orthorhombic WP, (001) face, 12.5 Å film / PBEsol / E_vac − EF 4.88 eV
bcc Fe (space group Im-3m, no. 229), (110) face, 11.8 Å film / PBE / net magnetization 2.29 μB/atom
GaNi2HfAs (space group I4mm, no. 107), (100) face, 3.8 Å film / MACE-MPA-0 (machine-learned potential) / surface energy σ 1.36 J/m²
Ti6VW3Si6 (space group P312) / optB88-vdW / cell volume per atom 15.1 Å3/atom
GaInPAs (space group R3m, no. 160) / PET-MAD-S 1.6 (machine-learned potential) / heat of formation -0.36 eV per atom
MgSb2 (space group P21/m, no. 11), (001) face, 8.4 Å film / PBEsol / surface energy σ 0.46 J/m²
TiHfSi4 (space group Amm2, no. 38) / RPBE (remark: doubtful: it includes the strain energy of another functional's geometry) / heat of formation -0.52 eV per atom
BiSb3Se3Te3 (space group Cm) / PBE+D3(BJ) / calculated smallest direct gap 0.167 eV
stishovite (SiO2) (space group P42/mnm), (100) surface, 10.6 Å film / PBE / surface energy σ 0.95 J/m² [experimental value: SiO2 (amorphous): mean surface energy 0.26 J/m² (296 K, total surface energy (enthalpy), heat of solution)]
NiO (space group R-3m), Fe substituting for Ni, 1 in 14 / PBE (remark: doubtful: the moment doesn't fit the electron count, so bands are partly filled on this k-mesh) / total spin magnetic moment of the cell 2.201 μB / maximum atom-resolved spin moment 3.479 μB
GaAl2As3 (space group Cm) / B3LYP / calculated largest energy gap near the Fermi level 2.619 eV / calculated energy gap between occupied and unoccupied states 2.619 eV
NdCo2Ge2 (space group I4/mmm) / PET-OMat-S (machine-learned potential) (remark: not the ground state) / cell volume per atom 16.7 Å3/atom